At the DFT-PBE level, a (11-20) slab of N2RuZr in R-3m, no. 166 (film thickness 6.6 Å) shows a mean nearest-neighbour (NN) spacing of 2.118 Å, a geometric slab thickness excluding atomic radii of 4.937 Å and a shortest interatomic distance of 2.100 Å. According to DFT-PBEsol, a two-dimensional (2D) nanosheet of Cl6CrV has a vacuum work function of 5.79 eV.